DFT results

crystal; space group; case; method; remark; result; experiment
CdI2-type SnSe2; -; +3% uniaxial strain along [11-20]; HSE06+D3(BJ); -; "calculated direct band gap 1.600 eV; strain energy E_s 6.841 meV per atom; applied uniaxial stress (σ > 0 for tension) 2.844 GPa"; unstrained SnSe2 (CdI2 type (C6), P-3m1): smallest direct gap = 1.62 eV (direct transition, optical absorption)
Ca2FeCo3Si2P2; C2; +2.4% biaxial strain in the (001) plane; HSE06; -; calculated band gap E_g 0.0 eV; -
Al2B6N5P3; P3m1; -1.5% biaxial strain in the (0001) plane; r²SCAN; -; strain perpendicular to the (0001) plane 0.312 %; -
CaFI; P4/nmm; -; LDA; -; conduction-band effective mass 0.56 m₀; -
Ga3BP3Sb; Amm2; on the lattice of Al3BP3Sb; HSE06; -; lowest zone-center optical phonon frequency (negative if imaginary) 82.54 cm⁻¹; -
SrRh2B2N; I4/mmm; at 5 GPa; r²SCAN; -; "a-axis length 3.817 Å; c 10.07 Å; mass per unit volume 7.446 g/cm^3; mean nearest-neighbour (NN) spacing 1.896 Å; shortest center-to-vertex distance in the Rh coordination polyhedron 2.199 Å; first-shell Rh bond distance (max.) 2.199 Å"; -
PbSn8Si; I-4; -; LDA; -; "second-order elastic constant C33 75.31 GPa; second-order elastic constant C44 35.79 GPa; Poisson's ratio ν_H in the Hill approximation 0.249; longitudinal acoustic velocity (polycrystalline average) 3.720 km s⁻¹; transverse acoustic velocity v_T in polycrystalline form 2.152 km s⁻¹; Debye temperature from elastic wave velocities 224.6 K"; -
AlGaNAs; Pmn21; -; r²SCAN; -; lowest zone-center optical phonon frequency (negative if imaginary) 74.10 cm⁻¹; -
GaRb4Br5; I4; -; HSE06; -; lowest zone-center optical phonon frequency (negative if imaginary) 27.32 cm⁻¹; -
GeBiSe3; R-3; on the lattice of SiBiSe3; HSE12; -; calculated direct band gap 1.159 eV; -
PdSrBr6; R-3; -; GW (G0W0 from HSE06); -; calculated direct band gap 2.925 eV; -
AuCaAs; P-6m2; +1.5% uniaxial strain along [1-100]; HSE06; without LO-TO splitting; top zone-centre optical mode 178 cm⁻¹; -